{"formula": "FeAlF6", "sg": "#163", "case": "neutral point defect V_{Al}, 48-atom supercell, elemental reference states", "xc": "PBEsol", "formation enthalpy [eV]": 12.76}
{"formula": "Ba3PtAs4", "sg": "Immm", "case": "neutral Ba vacancy (8-fold site), 40-atom cell, from the pure elements", "xc": "mBEEF", "remark": "doubtful: it includes the strain energy of another functional's geometry", "formation enthalpy [eV]": 3.36}